Computed values

PBEsol+DMFT gives MnPt<sub>2</sub>Ni<sub>3</sub> (Pmmm) (under an applied pressure of 4 GPa) a computed electronic band gap of 0.0 eV.